{"compound": "CaGaGeH", "space_group": "P3m1", "system": "(11-20) surface, 4.2 Å film", "method": "optB86b-vdW", "remark": "doubtful: it includes the strain energy of another functional's geometry", "surface energy [J/m2]": 0.9}
{"compound": "(11-20)-oriented hexagonal Mg2Cl3Br surface", "space_group": "P-6m2, No. 187", "system": "10.8 Å film", "method": "revTPSS", "remark": "doubtful: it includes the strain energy of another functional's geometry", "surface energy [J/m2]": 0.0}
{"compound": "(10-10)-oriented 2H-GaSb surface", "system": "11.2 Å film", "method": "DFT (LDA)", "remark": "doubtful: it includes the strain energy of another functional's geometry", "surface energy [J/m2]": 0.6}
{"compound": "(001)-oriented fcc Ti surface", "system": "14.2 Å film", "method": "DFT-PBE", "remark": "doubtful: it includes the strain energy of another functional's geometry", "surface energy [J/m2]": 1.6, "measured": "Ti (P63/mmc): mean surface energy 1.7 J/m²"}
{"compound": "Mg4SiGe", "space_group": "R-3m", "system": "(11-20) surface, 4.5 Å film", "method": "DFT-PBE", "remark": "doubtful: it includes the strain energy of another functional's geometry", "surface energy [J/m2]": 0.7}
{"compound": "(0001)-oriented corundum-type In2S3 surface", "system": "5.9 Å film", "method": "DFT (LDA)", "remark": "doubtful: it includes the strain energy of another functional's geometry", "surface energy [J/m2]": 0.4}
{"compound": "LiBC5", "space_group": "Amm2", "system": "(010) surface, 11.5 Å film", "method": "DFT-PBE", "surface energy [J/m2]": 3.2}
{"compound": "(010)-oriented B33 ZrNi surface", "system": "5.0 Å film", "method": "EAM (force field)", "surface energy [J/m2]": 2.0}
{"compound": "(100)-oriented tetragonal LaScSi surface", "space_group": "I4/mmm, No. 139", "system": "4.3 Å film", "method": "WC", "remark": "doubtful: it includes the strain energy of another functional's geometry", "surface energy [J/m2]": 1.2}
{"compound": "(110)-oriented tetragonal MnNiO2 surface", "space_group": "P4/mmm, No. 123", "system": "8.7 Å film", "method": "DFT-PBE", "remark": "not the ground state; doubtful", "surface energy [J/m2]": 0.5}
{"compound": "(110)-oriented tetragonal AlCu surface", "space_group": "P4/mmm, No. 123", "system": "11.8 Å film", "method": "DFT-PBE", "remark": "doubtful: it includes the strain energy of another functional's geometry", "surface energy [J/m2]": 1.0}
{"compound": "SnS", "space_group": "Pnma", "system": "(010) surface, 8.1 Å film", "method": "SevenNet-0 (machine-learned potential)", "surface energy [J/m2]": 0.2}
{"compound": "(110)-oriented cubic ScGa surface", "space_group": "Pm-3m, No. 221", "system": "14.2 Å film", "method": "DFT (LDA)", "remark": "doubtful: it includes the strain energy of another functional's geometry", "surface energy [J/m2]": 1.5}
{"compound": "(100)-oriented orthorhombic TaIrSi2 surface", "space_group": "Pmn2_1, No. 31", "system": "4.1 Å film", "method": "DFT-PBE", "surface energy [J/m2]": 1.3}
{"compound": "(001)-oriented rock-salt TiN surface", "space_group": "Fm-3m, No. 225", "system": "8.5 Å film", "method": "DFT-PBE", "surface energy [J/m2]": 1.3}
{"compound": "(100)-oriented tetragonal Al5As4Sb surface", "space_group": "I-4m2, No. 119", "system": "8.2 Å film", "method": "DFT-PBEsol", "surface energy [J/m2]": 0.7}
{"compound": "(0001)-oriented hexagonal Mo3TlSe3 surface", "space_group": "P6_3/m, No. 176", "system": "11.2 Å film", "method": "DFT-PBEsol", "surface energy [J/m2]": 1.0}
{"compound": "(100)-oriented arsenopyrite FeAsS surface", "system": "10.4 Å film", "method": "CHGNet 0.3.0 (machine-learned potential)", "surface energy [J/m2]": 0.7}
{"compound": "(100)-oriented orthorhombic Li2Mg surface", "space_group": "Cmcm, No. 63", "system": "7.3 Å film", "method": "PBE+D3(BJ)", "remark": "doubtful: it includes the strain energy of another functional's geometry", "surface energy [J/m2]": 0.8}
{"compound": "(101)-oriented tetragonal PtO surface", "space_group": "P4_2/mmc, No. 131", "system": "5.3 Å film", "method": "PET-OMat-S (machine-learned potential)", "surface energy [J/m2]": 0.7}
{"compound": "(010)-oriented monoclinic TaNbO5 surface", "space_group": "P2_1/m, No. 11", "system": "5.7 Å film", "method": "DFT-PBE", "remark": "doubtful: it includes the strain energy of another functional's geometry", "surface energy [J/m2]": 0.6}
{"compound": "(001)-oriented orthorhombic AuCuSn2 surface", "space_group": "Pnnm, No. 58", "system": "4.4 Å film", "method": "DFT-PBE", "surface energy [J/m2]": 0.6}
{"compound": "(001)-oriented C49-TiSi2 surface", "system": "7.1 Å film", "method": "revPBE", "remark": "doubtful: it includes the strain energy of another functional's geometry", "surface energy [J/m2]": 1.5}
{"compound": "(11-20)-oriented hexagonal CoNi surface", "space_group": "P-6m2, No. 187", "system": "6.1 Å film", "method": "DFT-r2SCAN", "remark": "doubtful: it includes the strain energy of another functional's geometry", "surface energy [J/m2]": 2.6}